We ran DFT (PBEsol) on BiYK2SeS3 (space group Pm, monoclinic) and found that its shear modulus (Hill average) is 25.68 GPa, its Young's modulus (Hill average) is 64.03 GPa, its highest zone-centre vibration of the computed cell is 249.3 cm⁻¹, its energy of mixing from K2YBiS4 and K2YBiSe4 in the P2/m structure is 7.415 meV/atom, its Poisson's ratio (Hill average) is 0.247 and its longitudinal speed of sound in a polycrystal is 4.214 km/s.
When the rubidium cadmium zinc antimonide Rb2CdZnSb2 (space group P-6m2, hexagonal) is calculated with PET-MAD-S 1.6+D3(BJ) (machine-learned potential), the shear modulus (Hill average) is 18.92 GPa, the Young's modulus (Hill average) is 46.04 GPa, the elastic constant C11 is 75.98 GPa, the elastic constant C12 is 23.83 GPa, the elastic constant C13 is 10.70 GPa and the elastic constant C33 is 30.42 GPa.
When V5W3 intermetallic (space group Cmmm, orthorhombic) is calculated with PET-MAD-S 1.6 (machine-learned potential), the shear modulus (Hill average) is 59.99 GPa, the Young's modulus (Hill average) is 162.6 GPa, the Poisson's ratio (Hill average) is 0.355, the longitudinal speed of sound in a polycrystal is 4.793 km/s, the transverse speed of sound in a polycrystal is 2.272 km/s and the elastic Debye temperature is 312.8 K.
When the strontium magnesium bismuth antimonide Sr2Mg4BiSb3 (space group Amm2, orthorhombic) is calculated with PBEsol+D3(BJ), the shear modulus (Hill average) is 13.10 GPa, the Young's modulus (Hill average) is 35.61 GPa, the highest zone-centre vibration of the computed cell is 313.9 cm⁻¹, the Poisson's ratio (Hill average) is 0.359, the longitudinal speed of sound in a polycrystal is 3.402 km/s and the transverse speed of sound in a polycrystal is 1.596 km/s.
When the scandium rhodium aluminum silicide Sc3RhAl3Si2 (space group P-62m, hexagonal) is calculated with MACE-MPA-0 (machine-learned potential), the shear modulus (Hill average) is 69.98 GPa, the Young's modulus (Hill average) is 171.2 GPa, the elastic constant C11 is 179.9 GPa, the elastic constant C12 is 52.72 GPa, the elastic constant C13 is 70.58 GPa and the elastic constant C33 is 182.1 GPa.
When Sc2AlGaN4 (space group R3m) is calculated with PET-OMat-S (machine-learned potential), the shear modulus (Hill average) is 123.7 GPa, the Young's modulus (Hill average) is 308.4 GPa, the elastic constant C11 is 404.8 GPa, the elastic constant C12 is 120.1 GPa, the elastic constant C13 is 82.59 GPa and the elastic constant C33 is 445.7 GPa.
We ran PET-MAD-S 1.6 (machine-learned potential) on FrKBrCl (space group P2/m) and found that its shear modulus (Hill average) is 6.49 GPa, its Young's modulus (Hill average) is 16.85 GPa, its highest zone-centre vibration of the computed cell is 129.8 cm⁻¹, its energy of mixing from FrKCl2 and FrKBr2 in the R-3m structure is 7.922 meV/atom, its Poisson's ratio (Hill average) is 0.298 and its longitudinal speed of sound in a polycrystal is 2.430 km/s.
When PbCd2S2Se (space group P1, triclinic) is calculated with PET-OMAD-S (machine-learned potential), the shear modulus (Hill average) is 19.50 GPa, the Young's modulus (Hill average) is 48.36 GPa, the Poisson's ratio (Hill average) is 0.240, the longitudinal speed of sound in a polycrystal is 2.899 km/s, the transverse speed of sound in a polycrystal is 1.695 km/s and the elastic Debye temperature is 195.5 K.
We ran DFT (PBEsol) on GeSi4C4Sn (space group I-4, tetragonal) and found that its shear modulus (Hill average) is 122.1 GPa, its Young's modulus (Hill average) is 293.0 GPa, its elastic constant C11 is 296.1 GPa, its elastic constant C12 is 80.28 GPa and its elastic constant C13 is 107.3 GPa.
When Ti4WIr3 intermetallic (space group I4/mmm, tetragonal) is calculated with PET-OMat-S (machine-learned potential), the shear modulus (Hill average) is 87.70 GPa, the Young's modulus (Hill average) is 231.3 GPa, the elastic constant C11 is 340.8 GPa, the elastic constant C12 is 140.2 GPa, the elastic constant C13 is 152.9 GPa and the elastic constant C33 is 343.7 GPa.
When Al2AgCuC2O2Cl8 (space group P1, triclinic) is calculated with HSE06+D3(BJ), the shear modulus (Hill average) is 4.69 GPa, the Young's modulus (Hill average) is 12.15 GPa, the highest zone-centre vibration of the computed cell is 2272 cm⁻¹, the energy of mixing from CuAlCOCl4 and AgAlCOCl4 in the P-1 structure is 3.373 meV/atom and the Poisson's ratio (Hill average) is 0.294.
We ran MACE-MPA-0 (machine-learned potential) on TiAuAl intermetallic (space group F-43m, cubic) and found that its shear modulus (Hill average) is 28.91 GPa, its Young's modulus (Hill average) is 79.61 GPa, its elastic constant C11 is 137.2 GPa, its elastic constant C12 is 92.87 GPa, its elastic constant C44 is 34.53 GPa and its Poisson's ratio (Hill average) is 0.377.
When PtRh2 intermetallic (space group Cmcm, orthorhombic) is calculated with PET-OMAD-S (machine-learned potential), the shear modulus (Hill average) is 108.2 GPa, the Young's modulus (Hill average) is 288.5 GPa, the Poisson's ratio (Hill average) is 0.333, the longitudinal speed of sound in a polycrystal is 5.216 km/s, the transverse speed of sound in a polycrystal is 2.612 km/s and the elastic Debye temperature is 362.0 K.
When Au3PSSe3 (space group Cm, monoclinic) is calculated with DFT (PBEsol), the shear modulus (Hill average) is 15.63 GPa, the Young's modulus (Hill average) is 41.40 GPa, the Poisson's ratio (Hill average) is 0.325, the longitudinal speed of sound in a polycrystal is 2.713 km/s, the transverse speed of sound in a polycrystal is 1.382 km/s and the elastic Debye temperature is 163.1 K.
We ran SevenNet-0 (machine-learned potential) on Lu2Mg intermetallic (space group P63/mmc, hexagonal) and found that its shear modulus (Hill average) is 9.10 GPa, its Young's modulus (Hill average) is 25.65 GPa, its elastic constant C11 is 60.75 GPa, its elastic constant C12 is 46.96 GPa, its elastic constant C13 is 33.95 GPa and its elastic constant C33 is 70.18 GPa.
When the yttrium scandium sulfide YScS3 (space group C2/m, monoclinic) is calculated with PET-OMAD-S+D3(BJ) (machine-learned potential), the shear modulus (Hill average) is 24.30 GPa, the Young's modulus (Hill average) is 61.48 GPa, the highest zone-centre vibration of the computed cell is 348.4 cm⁻¹, the energy of mixing from Sc2S3 and Y2S3 in the P-3m1 structure is 11.95 meV/atom and the Poisson's ratio (Hill average) is 0.265.